- bare Si(100), with buckled dimers (p(2×2)) versus methylated amorphous SiO2 (a model of SiOCH), with 2.8 Si-CH3 and 1.4 OH per nm², initial uptake of SiH4 with no inhibitor, precursor at 10 Pa: transition-state theory on r²SCAN+rVV10 (no better than guessing on published processes) (remark: this method missed its lab check on sticking probabilities; first steps on ideal surfaces, not a film's selectivity; one patch of a glass that a learned potential made; the slab may have a lower form; this approach missed its lab check on selectivity) rate of uptake on bare silicon normalised to that on SiOCH (log10 of the ratio, 400 °C) 10.6, rate of uptake on bare silicon normalised to that on SiOCH (log10 of the ratio, 500 °C) 9.2, rate of uptake on bare silicon normalised to that on SiOCH (log10 of the ratio, 600 °C) 7.3